ωB97M-V//ωB97X-D3(BJ) predicts that the gas-phase reaction Hf(CH3O)3Cp + B(OH)(OSiH3)2 → Hf(OB(OSiH3)2)(CH3O)2Cp + CH3OH (second reactant: a molecular model of boron's hydroxyl; surface modeled: silica) (remark: not checked against measurements) has a Δ_rG(100 °C, 1 bar) of -4.7 kJ/mol, a Δ_rG(200 °C, 1 bar) of -1.8 kJ/mol, a Δ_rG(300 °C, 1 bar) of 1.2 kJ/mol and a Δ_rG(400 °C, 1 bar) of 4.1 kJ/mol.